{"compound": "β-lutetium pyrosilicate", "method": "PBEsol", "average distance from the Lu site to its 6 nearest neighbors [Å]": 2.220}